orthorhombic Al3Ni5 (space group Cmmm), vacancy–N defect pair (V_Ni–N_i), Ni(2a) vacancy, setting with a < b
functional: RPBE
remark: not checked against measurements
ΔEf relative to the most stable N site (Ni-rich limit set by E_f = 0 for a native defect): 0.90 eV
ΔEf relative to the most stable N site (Al-rich limit set by E_f = 0 for a native defect): 0.58 eV
E_f − E_f,min for N sites at mid-range chemical potentials: 0.74 eV

cubic AlNi (space group Pm-3m), N substituting for Ni in an off-center position
functional: DFT (r2SCAN)
remark: not checked against measurements
ΔEf relative to the most stable N site (Ni-rich limit set by E_f = 0 for a native defect): 0.04 eV

rhombohedral MoAl5 (space group R-3c), vacancy–N defect pair (V_Al–N_i), Al vacancy at Wyckoff 18e
functional: DFT (r2SCAN)
remark: not checked against measurements; probably only metastable against splitting into two defects
ΔEf relative to the most stable N site (Al-rich limit set by E_f = 0 for a native defect): 1.54 eV
ΔEf relative to the most stable N site (Mo-rich limit set by E_f = 0 for a native defect): 0.99 eV
E_f − E_f,min for N sites at mid-range chemical potentials: 1.27 eV

cubic AlZr3 (space group Pm-3m), vacancy–N defect pair (V_Al–N_i)
functional: DFT (r2SCAN)
remark: not checked against measurements; probably only metastable against splitting into two defects
ΔEf relative to the most stable N site (Zr-rich limit set by E_f = 0 for a native defect): 2.15 eV
ΔEf relative to the most stable N site (Al-rich limit set by E_f = 0 for a native defect): 3.44 eV
E_f − E_f,min for N sites at mid-range chemical potentials: 2.80 eV